Calculated properties

According to r²SCAN+SOC, the (110) face of ScTaRu₂ (space group Fm3̄m, #225) (thickness t = 6.7 Å) (remark: doubtful) has an electronic DOS g(EF) of 0.814 states/eV per atom.
At the r²SCAN level, La₃PTe₂ (space group I4/mmm, #139) shows an electronic DOS g(EF) of 0.361 states/eV per atom.
According to r²SCAN, RuCoGa₂ (space group P4/mmm, #123) has an electronic DOS g(EF) of 0.433 states/eV per atom and an average Fermi velocity of 4.674 10⁵ m/s.
According to GGA-PBE, C11b MoSi₂ has an electronic DOS g(EF) of 0.082 states/eV per atom.
At the GGA-PBE level, the (010) face of TiSi₂ (space group Immm, #71) (thickness t = 15.4 Å) shows an electronic DOS g(EF) of 0.575 states/eV per atom.
At the GGA-PBE level, the (110) face of NaCl-type HfC (thickness t = 6.5 Å) (remark: doubtful) shows an electronic DOS g(EF) of 0.262 states/eV per atom.
According to GGA-PBE, Ge3C (space group R3m) has an electronic DOS g(EF) of 0.135 states/eV per atom.
According to GGA-PBE, the (010) surface of TiNbS4 (space group Cmmm) (8.4 Å film) has an electronic DOS g(EF) of 0.676 states/eV per atom.
According to LDA, a sheet of VSeTe (space group P3̄m1, #164) (2-layer) has an electronic DOS g(EF) of 0.744 states/eV per atom, a spin polarisation in the vicinity of the Fermi level of 10.73 % and a highest spin moment of any atom of 0.540 μ_B.
At the GGA-PBE level, the (100) surface of RuNiGe2 (space group P21) (9.5 Å film) shows an electronic DOS g(EF) of 0.599 states/eV per atom.
According to LDA, a sheet of TlGaTeS (space group R3m, #160) (layer number N = 1) has an electronic DOS g(EF) of 0.268 states/eV per atom.
According to GGA-PBEsol, the (001) face of BaSi (space group Cmcm, #63) (thickness t = 16.4 Å) has an electronic DOS g(EF) of 0.420 states/eV per atom.